First-principles data

HSEsol predicts that ordered Sn0.5Si0.5HfO4 (space group Cmm2) has a computed minimum direct band gap of 4.612 eV. DFT (r2SCAN) predicts that CdCl2-type NiCl2 (-4.5% biaxial strain parallel to (0001)) has a net magnetic moment μ of 0.67 μB/atom.